Simulation summary

Compound & Theory & Remark & Thermochemical threshold at 0 K [eV] \\
\hline
gas-phase dissociative electron attachment e⁻ + SiMe(OEt) → Si(OEt)⁻ + CH3 & PBE0-D3(BJ)//ωB97X-D3(BJ) & not checked against measurements & 2.51 \\